DFT results

Within r2SCAN on r2SCAN+rVV10 geometries, a surface O atom (bonded to 3 Hf, and to O of the adsorbate; 0.7 Å below the adsorbate-free surface's top heavy atom) beside adsorbed atomic O on bare, unpassivated (-111) surface of the monoclinic polymorph of HfO₂ (surface coverage 0.76 nm⁻²) (remark: less sure, as electrons probably drifted into a level that the hole pulls down) is found to have a q_Bader(O) with the core hole (hole charge included) of -0.46 e.